Calculated properties

formula; symmetry; method; result
orthorhombic Fe5Zn3; Pmm2, no. 25; r2SCAN; "mean Bader basin volume (Fe) 12.3 Å³; mean Bader basin volume (Zn) 12.9 Å³"
monoclinic Ba(O2)3; C2/c, no. 15; r2SCAN; "mean Bader basin volume (Ba) 24.6 Å³; mean Bader basin volume (O) 14.8 Å³"
orthorhombic YbPdSb; Pnma, no. 62; r2SCAN; "mean Bader basin volume (Yb) 16.6 Å³; mean Bader basin volume (Pd) 22.3 Å³; mean Bader basin volume (Sb) 27.3 Å³"
orthorhombic Cu6GaGe; Pmm2, no. 25; r2SCAN; "mean Bader basin volume (Cu) 11.7 Å³; mean Bader basin volume (Ga) 12.9 Å³; mean Bader basin volume (Ge) 14.7 Å³"